| Compound | Symmetry | Case | Theory | Remark | Result |
|---|---|---|---|---|---|
| rhombohedral MgPbSe₂(112̄0) | R3m | t_film = 8.0 Å | DFT-HSE06 | - | surface energy γ 0.27 J m⁻² |
| trigonal Ba₆Pd₂Zn(112̄0) | P3̄1m | t_film = 15.7 Å | DFT-HSE06 | doubtful: it includes the strain energy of another functional's geometry | surface energy γ 0.43 J m⁻² |
| rhombohedral ScNiPt₃Au | R3m | - | MACE-MPA-0 (machine-learned potential) | - | E_form -0.58 eV/atom |
| Pb4SnS4Te | R3m | (11-20) surface, 4.2 Å film | rSCAN | - | calculated smallest direct gap 1.571 eV |
| cubic TiV₂Mo | Fm3̄m | - | v2-sregTM | - | calculated band gap 0.00 eV |
| tetragonal Rb₂NaHgF₆(1 0 0) | I4/m | t_film = 12.3 Å | DFT-r2SCAN | - | surface energy γ 0.39 J m⁻² |
| tetragonal PdCuIn₄ | I422 | substitutional Au impurity at the Pd site, doped with 25% gold | DFT-PBEsol | - | DOS within ~0.4 eV of EF 0.380 states/eV per atom |
| rhombohedral CaHfO₃ (calcium hafnium oxide) | R3̄ | (112̄0) face, t_film = 8.3 Å | r2SCAN+D3(BJ)-ATM | - | surface energy γ 1.54 J m⁻² |
| CdGeN2 | I-42d | (110) surface, 3.5 Å film | PBEsol+D3(BJ) | - | E_vac − E_VBM 5.40 eV |
| Fe4Ni | R-3m | (10-11) surface, 8.4 Å film | r2SCAN+rVV10 | - | net magnetic moment μ 2.46 μB per atom |
| orthorhombic Hg₃Zn₂Te₅ | Imm2 | - | PET-OMAD-S (machine-learned potential) | - | volume per atom 31.8 Å^3/atom |
| Co2Ni | I4/mmm | (110) surface, 5.2 Å film | DFT-r2SCAN | doubtful: it includes the strain energy of another functional's geometry | surface energy γ 2.45 J m⁻² |
| tetragonal Hf₂NbAg | P4/mmm | - | DFT-HSE06 | - | DOS within ~0.2 eV of EF 0.773 states/eV per atom; ⟨vF⟩ 4.778 10⁵ m/s |
| hexagonal HfAuAl | P6₃/mmc | neutral interstitial Au, 36-atom host supercell, chemical potentials taken from the elemental phases | DFT-r2SCAN | doubtful: the cell's symmetry or starting geometry may have kept it from a lower structure | E_form 3.06 eV |
| orthorhombic CsRbCdPb | Ama2 | - | DFT-HSE06 | - | E_form -0.20 eV/atom |
| CdI2-type silicon(IV) sulfide | - | two-dimensional structure, 2-layer-thick film | DFT-PBEsol | - | calculated smallest direct gap 1.941 eV |
| rhombohedral V₆Cr₇ | R3̄m | substitutional Mo impurity at the vanadium site (15-fold site), 1 out of 24 | DFT-PBEsol | - | energy of substitution -0.07 eV |
| SrLa4Ag5 | P4/mmm | (110) surface, 8.0 Å film | DFT-r2SCAN | - | DOS within ~0.2 eV of EF 0.982 states/eV per atom |
| TiTa | P4/nmm | - | r2SCAN+rVV10 | doubtful: it includes the strain energy of another functional's geometry | E_form 0.09 eV/atom |
| orthorhombic Ta₁₃W₃ | Amm2 | neutral Ta monovacancy (site 2 of 7), 32-atom supercell | DFT-r2SCAN | doubtful: a label or description may not fit the structure that was computed | average outward relaxation of the first-neighbor shell around the defect -0.045 Å |
| monoclinic Ga₂Si₂O₇(0 1 0) | P2₁/c | t_film = 9.4 Å | BEEF-vdW | - | electron affinity 5.33 eV |
| trigonal Ta₂WVS₈ | P3m1 | neutral S monovacancy (site 5 of 8), 36-atom host supercell, chemical potentials taken from the elemental phases | r2SCAN+D3(BJ) | doubtful: it includes the strain energy of another functional's geometry | E_form 1.58 eV |
| tetragonal MgY₃Ag₄ | P4/mmm | - | DFT-r2SCAN | - | a-axis length 5.018 Å; lattice parameter c 7.169 Å |
| trigonal potassium hexahydridosilicate(112̄0) | - | t_film = 7.9 Å | DFT-HSE06 | - | calculated smallest direct gap 2.241 eV |